Simulation summary

compound & case & theory & remark & total electron-impact ionization cross section Q_ion(200 eV) [Å²] & total electron-impact ionization cross section Q_ion(500 eV) [Å²] & total electron-impact ionization cross section Q_ion(1000 eV) [Å²] \\
\hline
gaseous NbF5(OH2) & name: aquapentafluoroniobium & binary-encounter-Bethe (BEB) theory on G0W0 levels//ωB97X-D3(BJ) & not checked against measurements & 11.1 & 7.37 & 4.69 \\
gaseous TaF4Cl & name: chlorotetrafluorotantalum & binary-encounter-Bethe (BEB) theory on G0W0 levels//ωB97X-D3(BJ) & not checked against measurements & 9.96 & 6.42 & 4.05 \\